Computed values

tetragonal Ti₂Ru₃Ga in P4/mmm, #123
functional: PBEsol
remark: doubtful
D(E) averaged from about 0.4 eV below to about 0.4 eV above E_F: 0.439 states/eV per atom

cubic cadmium oxide in Fm-3m, #225, Bi_{Cd}, on 1 of 16 sublattice sites
functional: HSE06
D(E) averaged from about 0.4 eV below to about 0.4 eV above E_F: 0.044 states/eV per atom

trigonal Sc₃CoAl₃Sn₂ in P31m, #157, Ga_{Al}, on 1 of 9 sublattice sites
functional: PBEsol
D(E) averaged from about 0.4 eV below to about 0.4 eV above E_F: 0.450 states/eV per atom

tetragonal Sr₂MgAu₃Ga₄ in P-4m2, #115, neutral Mgᵢ, supercell of 30 atoms
functional: HSE06
D(E) averaged from about 0.4 eV below to about 0.4 eV above E_F: 0.387 states/eV per atom

orthorhombic Au₄AgCu₂ in Pbam, #55, neutral Cu_{Au} (11-fold site), supercell of 28 atoms
functional: mBEEF
D(E) averaged from about 0.4 eV below to about 0.4 eV above E_F: 0.304 states/eV per atom

NbAu2 in P6/mmm, Re substituting for Au, 16.7% Re
functional: r²SCAN+D3(BJ)-ATM
D(E) averaged from about 0.4 eV below to about 0.4 eV above E_F: 0.746 states/eV per atom

rhombohedral Ta₄Nb₃C₇ in R-3m, #166, Ti_{Ta} (site 1 of 2), 25% Ti substitution
functional: r²SCAN+SOC
D(E) averaged from about 0.4 eV below to about 0.4 eV above E_F: 0.321 states/eV per atom

delta-Pd₂Al₃, Fe_{Al} (11-fold site), on 1 of 18 sublattice sites
functional: AM05
D(E) averaged from about 0.4 eV below to about 0.4 eV above E_F: 0.350 states/eV per atom
spin polarization ratio near the Fermi energy: -20.20 %
total spin moment m_s of the cell: 3.328 μ_B
largest local magnetic moment (spin contribution): 3.036 μ_B

Mn3Fe3Pt2Ni4 in P2/m, neutral Pt-on-Mn antisite (next to 4 Mn, 6 Ni and 2 Pt), 36-atom cell
functional: PBEsol
D(E) averaged from about 0.4 eV below to about 0.4 eV above E_F: 0.928 states/eV per atom
spin polarization ratio near the Fermi energy: -17.97 %
total spin moment m_s of the cell: 38.45 μ_B
largest local magnetic moment (spin contribution): 3.180 μ_B

Sn3Ge4 in P1, In substituting for Sn (site 2 of 6), 1 in 12
functional: PBEsol
D(E) averaged from about 0.4 eV below to about 0.4 eV above E_F: 0.149 states/eV per atom

hexagonal Hf₃Ti₃CoSb₂ in P-62m, #189
functional: r2SCAN
D(E) averaged from about 0.4 eV below to about 0.4 eV above E_F: 0.775 states/eV per atom
isotropic shear modulus μ (Hill approximation): 71.78 GPa
E_VRH: 181.9 GPa
second-order elastic constant C11: 233.5 GPa
second-order elastic constant C12: 104.1 GPa
second-order elastic constant C13: 76.02 GPa

tetragonal Ca₂Zn₃ in P4/mbm, #127
functional: WC
D(E) averaged from about 0.4 eV below to about 0.4 eV above E_F: 0.717 states/eV per atom

cubic TaMo₁₅ in Pm-3m, #221, neutral Ta_{Mo} (site 1 of 4), supercell of 32 atoms
functional: HSE06
D(E) averaged from about 0.4 eV below to about 0.4 eV above E_F: 0.413 states/eV per atom

orthorhombic tungsten diphosphide, Li_{W}, 25% Li substitution
functional: LDA
D(E) averaged from about 0.4 eV below to about 0.4 eV above E_F: 0.261 states/eV per atom

cubic MgGa₁₂ in Im-3, #204
functional: HISS
D(E) averaged from about 0.4 eV below to about 0.4 eV above E_F: 0.316 states/eV per atom

orthorhombic LaIr₂SiGe in I2₁2₁2₁, #24
functional: PBEsol
D(E) averaged from about 0.4 eV below to about 0.4 eV above E_F: 0.536 states/eV per atom
alloy formation enthalpy from the P4/nmm parent compounds LaIr₂Ge₂ and LaIr₂Si₂: 3.020 meV/atom

orthorhombic CoNi₂RuCu₃ in Imm2, #44
functional: r2SCAN
D(E) averaged from about 0.4 eV below to about 0.4 eV above E_F: 0.886 states/eV per atom
spin polarization ratio near the Fermi energy: -44.63 %
largest local magnetic moment (spin contribution): 1.960 μ_B
alloy formation enthalpy from the Imm2 parent compounds CoNi₃Cu₃ and CoRu₃Cu₃: 51.72 meV/atom

orthorhombic TaW₃S₈ in Imm2, #44
functional: rev-vdW-DF2
D(E) averaged from about 0.4 eV below to about 0.4 eV above E_F: 0.237 states/eV per atom

Ta5NbRu6 in C2/m, neutral Ta vacancy (site 1 of 3), 24-atom cell
functional: PBEsol
D(E) averaged from about 0.4 eV below to about 0.4 eV above E_F: 0.771 states/eV per atom

orthorhombic Ir₅AuZn₆ in Immm, #71
functional: PBEsol
D(E) averaged from about 0.4 eV below to about 0.4 eV above E_F: 0.544 states/eV per atom

tetragonal CaIr₂SiGe in I4mm, #107, neutral V_{Ca}, supercell of 25 atoms
functional: r2SCAN
D(E) averaged from about 0.4 eV below to about 0.4 eV above E_F: 0.323 states/eV per atom

monoclinic GeBiTe₃ in P2₁/m, #11
functional: optB88-vdW
D(E) averaged from about 0.4 eV below to about 0.4 eV above E_F: 0.620 states/eV per atom

cubic Ba₂CoTaO₆ in Fm-3m, #225, Hf_{Ta}, on 1 of 4 sublattice sites
functional: r2SCAN
D(E) averaged from about 0.4 eV below to about 0.4 eV above E_F: 0.219 states/eV per atom
spin polarization ratio near the Fermi energy: -46.98 %
total spin moment m_s of the cell: 16.71 μ_B
largest local magnetic moment (spin contribution): 3.169 μ_B

La2Ir4Sn3Sb in P-4m2
functional: PBEsol
D(E) averaged from about 0.4 eV below to about 0.4 eV above E_F: 0.514 states/eV per atom